DFT results

SiSbAsO7 in P63, no. 173 (pressurized to 5 GPa) was studied in PBE, where its computed band gap equals 2.24 eV.
Within HSE06@PBE, an ultrathin sheet of HfSnS4 is found to have a computed band gap of 1.22 eV.
Within revTPSS, NbReS2Se2 in R3m, no. 160 (biaxial ε∥ = +1%, (0001) plane) is found to have a computed band gap of 0.00 eV.
Within LAK, PdNiGe2 in Pmn21, no. 31 (under uniaxial strain of -1% in the [001] direction) is found to have a computed band gap of 0.00 eV.
MnFeCo2Pt2Ni2 in P4/mmm, no. 123 (biaxial ε∥ = +2.4%, (001) plane) was studied in r2SCAN, where its computed band gap equals 0.00 eV.
Within r2SCAN, a sheet of VNi3Te8 (+0.75% biaxial strain in its plane) is found to have a computed band gap of 0.00 eV.
InGaAl2S6 in Pm, no. 6 was studied in r2SCAN, where its computed band gap equals 1.91 eV.
SnSi4Ge5 in Cm, no. 8 (under uniaxial strain of -0.75% in the [010] direction) was studied in PBE, where its computed band gap equals 0.33 eV.
Within HSE06@PBE, MgZnAl4O8 in F-43m, no. 216 (biaxial ε∥ = +2.4%, (001) plane) is found to have a computed band gap of 5.92 eV.
Within HSE06@PBE, W3MoSe8 in P-6m2, no. 187 (pressurized to 4 GPa) is found to have a computed band gap of 1.00 eV.
Zn4S3Se in P3m1, no. 156 (biaxial ε∥ = -2%, (0001) plane) was studied in PBE0@PBE, where its computed band gap equals 3.19 eV.
Within LDA, K2Zn3N2Te in P6/mmm, no. 191 (pressurized to 1.5 GPa) is found to have a computed band gap of 0.92 eV.
Within HSEsol, GaCdInO4 in R3m (at 7.5 GPa) is found to have a computed band gap of 2.31 eV.
epsilon-iron monosilicide was studied in GW (G₀W₀@PBEsol), where its computed band gap equals 0.26 eV. In experiments on it, the band gap is 0.05 eV (B20 (ε)).
HfZrSe4 in P-4m2 was studied in PBEsol, where its computed band gap equals 0.16 eV.
Within PBE, Zr6CoZn in Pm-3, no. 200 is found to have a computed band gap of 0.00 eV.